Calculations on Au_i^× in rocksalt InAs (cell size N_atoms = 32) with MS1 yield a density of states within about 0.4 eV of the Fermi energy of 0.463 states/eV per atom.

With HSE06 hybrid DFT, we obtain for MoNi6Al in P4/mmm a density of states within about 0.4 eV of the Fermi energy of 0.545 states/eV per atom.

Calculations on Sr2YRh4Sb3 in P-4m2 with r2SCAN meta-GGA (remark: doubtful: the average over energy may be far from the value at the Fermi level itself, and can even change the other way) yield a density of states within about 0.4 eV of the Fermi energy of 0.618 states/eV per atom.

Calculations on V_As^× in orthorhombic Sc7As2Te2 in Imm2 (cell size N_atoms = 33) with r2SCAN meta-GGA (remark: doubtful: the average over energy may be far from the value at the Fermi level itself, and can even change the other way) yield a density of states within about 0.4 eV of the Fermi energy of 0.939 states/eV per atom.

With r²SCAN+SOC, we obtain for Ti4Cu3 in P6/mmm a density of states within about 0.4 eV of the Fermi energy of 1.198 states/eV per atom.

With HISS, we obtain for monoclinic Sc6N5 in C2/m a density of states within about 0.4 eV of the Fermi energy of 0.176 states/eV per atom.

Calculations on Fe_Pt (5-fold site) in orthorhombic CaPt2GaSi in Cmme (1 of 12 replaced) with r²SCAN+rVV10 yield a density of states within about 0.4 eV of the Fermi energy of 0.516 states/eV per atom, a spin polarization near the Fermi level of -4.27 %, a total spin moment per cell of 2.885 Bohr magnetons and a maximum local spin moment of 2.592 Bohr magnetons.

Calculations on trigonal Hf2TiC3 in P-3m1 with HSE06 hybrid DFT yield a density of states within about 0.4 eV of the Fermi energy of 0.107 states/eV per atom.

Calculations on YSc6Se7S in Pmm2 (far pair) with r2SCAN meta-GGA yield a density of states within about 0.4 eV of the Fermi energy of 0.433 states/eV per atom and a pair association energy (negative favors association) of 0.244 eV.

Calculations on orthorhombic LaAu3Al3 in Pmmn with HSE12 yield a density of states within about 0.4 eV of the Fermi energy of 0.324 states/eV per atom.

Calculations on V_Sn^× (next to 6 Co) in hexagonal CoCuSn2 in P-6m2 (cell size N_atoms = 32) with r²SCAN-L yield a density of states within about 0.4 eV of the Fermi energy of 0.734 states/eV per atom.

Calculations on V_Rh^× in tetragonal ScRhGaAl4 in P4/mmm (cell size N_atoms = 28) with MS-B86bl yield a density of states within about 0.4 eV of the Fermi energy of 0.326 states/eV per atom.